DFT results

compound	space group	functional	result
NdErO$_{2}$(CN$_{2}$)	P3m1, no. 156	r²SCAN	formation energy -2.34 eV atom⁻¹
Rb$_{3}$PuF$_{6}$	C2, no. 5	r2SCAN+U	size of the spin moment per plutonium atom with spin-orbit interaction included 4.22 Bohr magnetons; total spin moment (SOC included) 4.86 μB per formula unit
KAgZrTe$_{3}$	P2$_{1}$/m, no. 11	r2SCAN+rVV10 shifted to the HSE06 gap	static refractive index n(0) 3.14; ε$_{inf}$ 9.88; refractive index at a wavelength of 589 nm 3.66; long-wavelength Δn 0.576; birefringence at 589 nm 1.141; optical absorption edge at 1 μm⁻¹ (direct transitions only) 0.90 eV
EuIrIn$_{4}$	Cmcm, no. 63	r²SCAN	product of resistivity and electron mean free path along the least favourable axis 27.5 ×10⁻¹⁶ Ω m²
C$_{12}$H$_{11}$N$_{3}$O$_{3}$	P-1, no. 2	r2SCAN + spin-orbit coupling	hole-band spin splitting 0.00 meV; linear-in-k valence-band spin-splitting parameter 0.00 eV Å; conduction-band spin splitting Δ$_{c}$ 0.00 meV; spin-splitting parameter α of the conduction band 0.00 eV Å
Tl$_{2}$Dy$_{2}$ZrSe$_{6}$	C2/m, no. 12	r2SCAN+rVV10	m$_{e}$*[010] 0.36 m_e; electron mass in a direction 15° away from the perpendicular to the b–c plane 1.3 m_e; electron effective mass m$_{e}$* at 15° from c 3.0 m_e
NdEuCuS$_{3}$	Pnma, no. 62	r²SCAN	formation energy -1.91 eV atom⁻¹
Rb2KNaBr4	P2/m	r2SCAN+rVV10	Na–Br nearest-neighbor distance 3.09 Å; K–Br nearest-neighbor distance 3.22 Å; Rb–Br nearest-neighbor distance 3.33 Å
Lu$_{4}$Zr$_{3}$O$_{12}$	P1, no. 1	r²SCAN	electron effective mass for density of states calculations 4.9 m_e; 300 K effective density of conduction-band states N$_{C}$ 2.7e+20 per cm³; spacing of the two lowest CBs 0.12 eV; effective mass of a hole (m*$_{h}$) 10 m_e; density of states effective mass of holes 14 m_e; effective density of states for holes at T = 300 K 1.3e+21 per cm³
CsAuI2Br2	P21/c	HSE06	calculated E$_{g}$ 1.67 eV
BaRhZn$_{2}$Ge	P4/mmm, no. 123	r²SCAN	free-carrier plasma frequency 3.38 eV; Fermi velocity v$_{F}$ (rms) 4.08 ×10⁵ m/s; ρλ 19.3 ×10⁻¹⁶ Ω m²; minimum plasma frequency 3.06 eV; maximum plasma energy ħω_p 3.95 eV; ρλ product along the best axis 15.1 ×10⁻¹⁶ Ω m²
Mg$_{2}$MnGaN$_{4}$	Pmn2$_{1}$, no. 31	r²SCAN	mean Bader basin volume V$_{Bader}$ of Mg 5.2 Å^3; mean Bader basin volume V$_{Bader}$ of Mn 8.1 Å^3; mean Bader basin volume V$_{Bader}$ of Ga 9.7 Å^3; mean Bader basin volume V$_{Bader}$ of N 16.3 Å^3
TaRuIrGa	I-4m2, no. 119	r²SCAN	mean Bader basin volume V$_{Bader}$ of Ta 12.2 Å^3; mean Bader basin volume V$_{Bader}$ of Ru 16.5 Å^3; mean Bader basin volume V$_{Bader}$ of Ir 19.2 Å^3; mean Bader basin volume V$_{Bader}$ of Ga 11.5 Å^3
Sr$_{2}$PdCu$_{2}$	C2/m, no. 12	r²SCAN	CIELAB lightness 75; redness (a*) 2; CIELAB b* (+ yellow, − blue) 3; chroma in the CIE L*a*b* colour space 4
Ca2AgGe	Fm-3m	r²SCAN	Ca–Ag nearest-neighbor distance 3.15 Å; Ca–Ge nearest-neighbor distance 3.15 Å
Ca$_{2}$Pt$_{4}$Ge$_{3}$Sb	P-4m2, no. 115	r²SCAN	free-carrier plasma frequency 4.58 eV; Fermi velocity v$_{F}$ (rms) 6.39 ×10⁵ m/s; ρλ 15.4 ×10⁻¹⁶ Ω m²; minimum plasma frequency 2.00 eV; maximum plasma energy ħω_p 5.42 eV; ρλ product along the best axis 11.0 ×10⁻¹⁶ Ω m²
cubic zinc thioindate	Fd-3m, no. 227	r²SCAN	number of electrons in occupied 3d states per Zn atom 10; band center ε_3d − E$_{VBM}$ of occupied Zn states -6.14 eV; number of electrons in occupied 5s states per In atom 0.9; band center ε_5s − E$_{VBM}$ of occupied In states -5.80 eV; number of electrons in occupied 5p states per In atom 1.5; number of electrons in occupied 3p states per S atom 4.8
In2UBr4Cl2	C2/m	r2SCAN+U shifted to the HSE06 gap	static refractive index n(0) 1.96; ε$_{inf}$ 3.83; refractive index at a wavelength of 589 nm 2.03; long-wavelength Δn 0.054; birefringence at 589 nm 0.062; V-number 17
Mg$_{3}$V$_{2}$Si$_{4}$O$_{14}$	C2/c, no. 15	r2SCAN+U	energy separation between the spin-up and spin-down valence band maxima 2.46 eV; spin splitting between the conduction band edges 0.93 eV
SrLa$_{3}$Rh	P6$_{3}$/mmc, no. 194	r²SCAN	saturation magnetisation μ_0M_s 0.061 T; Fermi-level spin polarization 21 %
Zr$_{4}$Zn$_{2}$In$_{5}$	P2/m, no. 10	r²SCAN	formation energy -0.39 eV atom⁻¹
CaCuAs$_{2}$O$_{7}$	P2$_{1}$/c, no. 14	r2SCAN+U	avg. spin mag. moment per Cu (own + induced) 1 Bohr magnetons
Sc$_{6}$CuIn$_{2}$	P-62m, no. 189	r²SCAN	mean Bader effective charge Q$_{B}$ of Sc 1.25 e; mean Bader effective charge Q$_{B}$ of Cu -2.90 e; mean Bader effective charge Q$_{B}$ of In -2.31 e
Ba5NbN5	Pbcm	r²SCAN	bulk modulus B$_{0}$ 66 GPa